Simulation summary

Formula  Case  Method  Distance between cerium and the coordinating oxygen of the ligand [Å]  d(Ce–OH) [Å]  Shortest Ce–O(water) distance [Å]  Maximum Ce–O(water) bond length [Å]
[Ce(H3SiO4)(OH)(H2O)6]⁺(aq)  square antiprismatic, doublet, ligand bound by 1 O, protonated at O ×3; ligand, in any protonation state: silicate  B3LYP-D4/C-PCM with no outer waters  2.321  2.366  2.638  2.694